DFT results

r²SCAN predicts that Zr₂MnGa (space group P4/mmm) has a zirconium 4d density of states at the Fermi energy per eV per zirconium atom of 0.65, a manganese 3d density of states at the Fermi energy per eV per manganese atom of 0.42, a gallium 4s density of states at the Fermi energy per eV per gallium atom of 0.018 and a gallium 4p density of states at the Fermi energy per eV per gallium atom of 0.19.
r²SCAN predicts that Ca₂NiIr₃Sb₄ (space group P4̄m2) has a ΔHf of -0.52 eV atom⁻¹.
r²SCAN predicts that Sc₂MoMn₃ (space group C2/m) has an elastic tensor component C44 of 53.0 GPa, an elastic tensor component C55 of 44.6 GPa, an elastic tensor component C66 of 44.2 GPa, an elastic tensor component C15 of -5.6 GPa, an elastic tensor component C25 of -0.1 GPa and an elastic tensor component C35 of 8.1 GPa.
r²SCAN+rVV10 gives YAg₃Sc₂Te₆ (space group C2/m) an average volume of silver atoms by Bader partitioning of 20.5 Å³, an average volume of yttrium atoms by Bader partitioning of 16.3 Å³, an average volume of scandium atoms by Bader partitioning of 12.1 Å³ and an average volume of tellurium atoms by Bader partitioning of 37.4 Å³.
r²SCAN gives stannite copper manganese tin selenide (space group I4̄2m) a paramagnetic Curie temperature θp of -55 K.
r²SCAN+U predicts that CeUBr₂Cl₄ (space group Pm) has an average volume of cerium atoms by Bader partitioning of 19.4 Å³, an average volume of uranium atoms by Bader partitioning of 20.8 Å³, an average volume of bromine atoms by Bader partitioning of 33.7 Å³ and an average volume of chlorine atoms by Bader partitioning of 27.0 Å³.
r²SCAN+rVV10 gives C2H8AuClN4S2 (space group C2/c) a dNN(N–H) of 1.01 Å, a dNN(C–N) of 1.33 Å, a dNN(C–S) of 1.72 Å, a dNN(H–Cl) of 2.24 Å and a dNN(Au–S) of 2.29 Å.
r²SCAN predicts that Na₂PmBiS₄ (space group P2/m) (remark: 4f levels left out) has a calculated electronic band gap of 2.33 eV.
r²SCAN predicts that PbCeWO₆ (space group P3̄1c) has a volume per atom of 15.5 A^3/atom.
r²SCAN gives ordered Ta₀.₅Nb₀.₅Rh (space group P4/mmm) an average interband contribution to Im(ε) in the 800–2500 nm range of 22.
r²SCAN+rVV10 shifted to the HSE06 gap predicts that C₆H₈BKN₄ (space group Cmc2₁) has a n(0) of 1.68, a high-frequency relative permittivity of 2.82, an optical constant n at 589 nm of 1.71, a double refraction at long wavelengths of 0.038, a birefringence Δn at 589 nm of 0.040 and an Abbe's number of 36.
r²SCAN+U shifted to the HSE06 gap predicts that K₂FePuO₆ (space group Fm3̄m) has a n(0) of 2.51, a high-frequency relative permittivity of 6.28, an optical constant n at 589 nm of 2.85, a threshold energy for direct absorption of 1 per micrometer of 2.58 eV, a calculated absorption edge offset above Eg of 0.03 eV and a threshold energy for direct absorption of 10 per micrometer of 2.69 eV.